DFT results

Compound, Case, Method, Remark, ΔE_f w.r.t. 0.75 BaTiO3 + 0.25 CaTiO3 (both perovskite) [meV per formula unit]
Ca-substituted perovskite BaTiO3 (2 Ca on Ba sites per 8 formula units), "one quasi-random cell, stress-free", LDA, not checked against measurements; the perovskite cell's tilts and polarity may come from its cation order, 111.6